Calculated properties

monoclinic InAlTeSe2 (#8)
functional: PET-OMat-S+D3(BJ) (machine-learned potential)
bulk modulus: 30 GPa

TiNiSi3 (Cmmm)
functional: PET-OMat-S (machine-learned potential)
bulk modulus: 144 GPa

orthorhombic Sc2Ti2BiSb (#63)
functional: MACE-MPA-0 (machine-learned potential)
bulk modulus: 76 GPa

BaSrHgGe (F-43m)
functional: BEEF-vdW
bulk modulus: 29 GPa

tetragonal MgZrCd (#129)
functional: HSE06 hybrid DFT
bulk modulus: 63 GPa

rhombohedral RbZn4P3 (#166)
functional: PBEsol+D3(BJ)
bulk modulus: 62 GPa

Cu2HgSc2S5 (Cm)
functional: MACE-MPA-0 (machine-learned potential)
bulk modulus: 57 GPa

YCo2P2 (I4/mmm)
functional: PET-OMat-S (machine-learned potential)
bulk modulus: 151 GPa

cubic SnSi5N8 (#216)
functional: HSE06 hybrid DFT
bulk modulus: 298 GPa

triclinic ZnSnGePAs (#1)
functional: r2SCAN meta-GGA
bulk modulus: 64 GPa

cubic Pd3Cd (#221)
functional: BEEF-vdW
bulk modulus: 120 GPa

AuPAs (P213)
functional: DFT (PBEsol)
bulk modulus: 117 GPa

tetragonal TaCu2 (#139)
functional: DFT (PBEsol)
bulk modulus: 184 GPa

rhombohedral Au2PdSn4 (#166)
functional: PET-OMAD-S (machine-learned potential)
bulk modulus: 83 GPa

Mg2SnSiN4 (I-4)
functional: DFT (PBEsol)
bulk modulus: 152 GPa

cubic Ca6Cr2O (#225)
functional: PET-OMat-S (machine-learned potential)
remark: not the ground state
bulk modulus: 28 GPa

YNi3Si2 (P6/mmm)
functional: PET-OMat-S (machine-learned potential)
bulk modulus: 151 GPa

half-Heusler TiCoAs (#216)
functional: DFT (PBEsol)
bulk modulus: 181 GPa

monoclinic Ag2Sb2MnSe6 (#12), at the lattice parameters of Ag2Sb2MnS6
functional: MACE-MPA-0 (machine-learned potential)
bulk modulus: 70 GPa

hexagonal LaFe2Ga (#194), at the lattice parameters of LaFe2Si
functional: PET-OMat-S (machine-learned potential)
bulk modulus: 115 GPa

tetragonal WNi4Ag3 (#139)
functional: r2SCAN meta-GGA
bulk modulus: 170 GPa

hexagonal Sr3Ir (#182)
functional: HSE06 hybrid DFT
bulk modulus: 22 GPa

rhombohedral Hf3Zr3PtNi (#146)
functional: PET-OMat-S (machine-learned potential)
bulk modulus: 118 GPa

trigonal RbCoO6Br (#149)
functional: MACE-MPA-0 (machine-learned potential)
bulk modulus: 61 GPa